Relaxed structures from a DFT study of the aqueous oxidation of the Si-H bond of SiH2(SiH3)-H (a cluster model of silicon) by H2O2 with F⁻; 3 further explicit waters, its parts already together, multistep oxidation

They can include metastable forms and fragments. Learned potentials proposed many of the starting structures.

The reactants' complex (1 F, 14 H, 5 O and 2 Si atoms, charge -1, singlet), relaxed in B3LYP-D4 in a continuum of water:
22
pbc="F F F"
Si -1.659 -1.349 1.674
Si -1.235 0.956 1.542
H -1.299 1.456 0.147
O -1.171 -0.563 -2.39
O -0.076 -1.472 -2.138
F 0.849 -0.63 0.074
O 0.189 1.682 -3.022
O 1.83 1.564 -0.862
O 2.349 -1.445 2.039
H -1.846 -1.963 0.336
H -0.572 -2.062 2.391
H -2.914 -1.589 2.444
H -2.276 1.696 2.315
H 0.076 1.314 2.139
H 1.46 0.733 -0.443
H 0.266 -1.173 -1.236
H -0.702 0.265 -2.691
H 0.743 1.594 -3.813
H 0.826 1.705 -2.259
H 1.662 2.27 -0.221
H 1.741 -1.841 2.681
H 1.759 -1.148 1.294

The products' complex (1 F, 14 H, 5 O and 2 Si atoms, charge -1, singlet), relaxed in B3LYP-D4 in a continuum of water:
22
pbc="F F F"
Si -1.286 2.398 -1.602
Si -1.907 1.755 0.576
H 0.899 0.791 0.829
O 1.805 0.73 0.458
O -0.94 0.542 1.155
F -0.883 -1.592 -0.162
O 0.491 -3.201 1.344
O 1.056 -0.834 -1.73
O 2.632 -1.498 1.982
H 0.108 2.914 -1.631
H -2.191 3.47 -2.102
H -1.371 1.245 -2.54
H -1.756 2.902 1.507
H -3.339 1.344 0.578
H 1.652 0.26 -0.395
H -0.944 -0.337 0.639
H 0.773 -3.943 0.788
H -0.054 -2.618 0.744
H 0.675 -0.358 -2.484
H 0.273 -1.147 -1.197
H 1.907 -2.13 1.773
H 2.398 -0.693 1.468

An intermediate (1 F, 14 H, 5 O and 2 Si atoms, charge -1, singlet), relaxed in B3LYP-D4 in a continuum of water:
22
pbc="F F F"
Si 0.308 2.905 0.732
Si -0.443 1.901 -1.255
H -1.91 1.901 -1.526
O -0.76 0.154 -0.25
O -1.836 0.206 0.723
F 0.854 -1.1 3.357
O 0.861 -3.438 -0.279
O -1.175 -2.138 -1.563
O 1.255 -1.026 0.98
H -0.299 4.254 0.93
H 1.784 3.119 0.667
H 0.049 2.13 1.983
H 0.465 0.966 -1.992
H -0.115 3.147 -2.116
H 1.014 -1.078 2.346
H -1.386 0.507 1.533
H 0.139 -3.047 -0.834
H 1.563 -3.672 -0.904
H -1.052 -1.246 -1.127
H -1.046 -1.976 -2.509
H 0.508 -0.535 0.518
H 1.219 -1.934 0.586

An intermediate (1 F, 14 H, 5 O and 2 Si atoms, charge -1, singlet), relaxed in B3LYP-D4 in a continuum of water:
22
pbc="F F F"
Si 0.866 -3.441 -1.008
Si 0.084 -1.47 -0.01
H -1.207 -2.007 0.653
O 1.88 1.948 0.825
O 1.873 1.781 -0.609
F 1.824 -0.721 -0.889
O -2.321 0.048 2.05
O -0.771 2.255 1.297
O -0.612 2.676 -1.469
H 0.996 -3.284 -2.484
H 2.212 -3.814 -0.489
H -0.021 -4.62 -0.78
H 0.728 -0.997 1.242
H -0.576 -0.451 -0.865
H 0.908 2.008 1.051
H 1.876 0.771 -0.726
H -2.004 -0.751 1.583
H -3.235 0.16 1.744
H -1.312 1.465 1.53
H -0.959 2.438 0.351
H 0.314 2.398 -1.27
H -0.544 3.608 -1.727
